Calculated properties

When interstitial Au in HfSiO4 [I41/amd] is calculated with HSE06 (remark: this charge state isn't settled), the closest gold–silicon distance, charge state -3 is 2.34 angstrom, the closest gold–silicon distance, charge state -4 is 2.34 angstrom and the closest gold–silicon distance, charge state -5 is 2.35 angstrom. We ran DD-RSH-CAM on an Au interstitial in O4 Si1 Zr1 [I4_1/amd, #141] (remark: this charge state isn't settled) and found that its closest gold–silicon distance, charge state -2 is 2.28 angstrom, its closest gold–silicon distance, charge state -4 is 2.38 angstrom and its closest gold–silicon distance, charge state -5 is 2.40 angstrom.